Computed values

formula, space group, system, functional, remark, result
Sr₃Y₄O₉, R3, -, r²SCAN, -, average ε∞ 3.641; static refractive index n(0) averaged over directions 1.908; refractive index difference ne − no 0.015
NaLi₂BrI₂, I4/mmm, -, r²SCAN, -, average ε∞ 3.407; static refractive index n(0) averaged over directions 1.846; refractive index difference ne − no -0.022
Cu₂InBSe₄, I4̄, -, GGA-PBEsol, doubtful, average ε∞ 11.56; static refractive index n(0) averaged over directions 3.400
RbNa₂AgSO, Pmn2₁, -, GGA-PBEsol, -, average ε∞ 3.698; static refractive index n(0) averaged over directions 1.923
Sr₂YAgTe₄, P2/m, -, HLE16, -, average ε∞ 6.341; static refractive index n(0) averaged over directions 2.518
Cs₂KSc₃Te₆, C2/m, -, GGA-PBEsol, doubtful, average ε∞ 8.496; static refractive index n(0) averaged over directions 2.915
Sr5MgSe5S, Cm, -, GGA-PBEsol, -, average ε∞ 5.559; static refractive index n(0) averaged over directions 2.358
PbHg₂ZnSe₄, Pm, -, GGA-PBEsol, doubtful, average ε∞ 11.35; static refractive index n(0) averaged over directions 3.368
Cs2NaAlBr3F3, Fmm2, -, r²SCAN+D3(BJ), -, average ε∞ 2.526; static refractive index n(0) averaged over directions 1.589
Cs2SnCd2Te4, C2/m, -, EV93, -, average ε∞ 7.081; static refractive index n(0) averaged over directions 2.661
KHBr2, C2/c, -, r²SCAN+D3(BJ)-ATM, -, average ε∞ 2.572; static refractive index n(0) averaged over directions 1.604
CdZn₂SSe₂, Cm, [100] axis strained uniaxially by +3%, GGA-PBEsol, doubtful, average ε∞ 7.263; static refractive index n(0) averaged over directions 2.695
Cd₄ZnS₅, I4̄m2, -, GGA-PBEsol, doubtful, "average ε∞ 6.357; κl,avg (300 K) 8.866 W m⁻¹ K⁻¹; lattice contribution to the thermal conductivity normal to the c axis at room temperature 9.613 W m⁻¹ K⁻¹; average lattice thermal conductivity of the isotopically pure crystal at room temperature 9.204 W m⁻¹ K⁻¹; static refractive index n(0) averaged over directions 2.521"
Cs3KAu2P2, Pm, -, r²SCAN, doubtful, average ε∞ 6.237; static refractive index n(0) averaged over directions 2.497
Al₂Te₃, Cc, -, r²SCAN+D3(BJ), -, average ε∞ 7.094; static refractive index n(0) averaged over directions 2.663
Sr₂HfS₄, Pbam, -, r²SCAN+D3(BJ), -, average ε∞ 5.388; static refractive index n(0) averaged over directions 2.321